DFT results

ordered Hf0.6Zr0.4SSe in Cm, sheet, number of layers: 2 by r²SCAN+D3(BJ) -> theoretical band gap 0.97 eV